First-principles data

r2SCAN predicts that LaNiSi$_2$ in R3m (cell parameters taken from SrNiSi$_2$) has a bulk resistivity × MFP, basal plane of 16.90 10⁻¹⁶ Ω m² and a ρ$_{0λ}$ along c of 22.20 10⁻¹⁶ Ω m².
r2SCAN gives akimotoite (MgO$_3$Si) a unit-cell parameter a of 4.730 Å, a unit-cell edge length c of 13.54 Å, a theoretical density of 3.813 g/cm³, an average nearest-neighbor distance of 1.810 Å, a d$_{min}$(Si–first shell) of 1.764 Å and a longest Si–neighbour distance in the first coordination sphere of 1.830 Å. Experimentally, it has a = 4.72, c = 13.52 Å (ilmenite) and a density of 3.82 g/cm³ (ilmenite, single crystal).
PBEsol+D3(BJ) gives GaPSiTe in P3m1 (remark: doubtful: it relaxed to a cell whose proportions differ from the given one's by over 8%) a formation energy from the elements of -0.06 eV/atom.
PBEsol gives brownmillerite Ba$_2$In$_2$O$_5$ (+2.4% strain along the [100] axis, no transverse cell relaxation) (remark: doubtful) an ε$_s$ of 17.4.
LDA gives RbCsI2O6 in Pm an average volume per atom of 17.6 A^3/atom.
PBEsol predicts that NiCoGe4 in Cmmm has a density of states within about 0.4 eV of the Fermi energy of 0.406 states/eV per atom and an ω$_{max}$(Γ) of the simulation cell of 322.4 cm-1.
HSE06 gives CdPb$_3$S$_3$Se in Pmmm (remark: without LO-TO splitting) a top zone-centre optical mode of 205 cm-1.
PBEsol gives As$_2$Ca$_3$PRbZn in Pmm2 (remark: doubtful: the gap is so narrow that the bands may be inverted) an electron effective mass of 0.21 m_e.
rVV10 gives H2As2ZrO6 in P-3m1 an average volume per atom of 13.8 A^3/atom.
evGW0@r2SCAN gives Al$_3$As$_2$N in I-4m2 (+3% biaxial strain parallel to (001)) a calculated band gap E$_g$ of 1.67 eV.
r2SCAN+D3(BJ) predicts that AlB$_4$Zn in Immm has a density of states within about 0.2 eV of the Fermi energy of 0.122 states/eV per atom.
r2SCAN gives CrHf$_2$Mn$_3$ in R-3m (uniaxial [1-100] strain of +1.5%) (remark: doubtful) a mean ε$_{trans}$ of -0.090 %.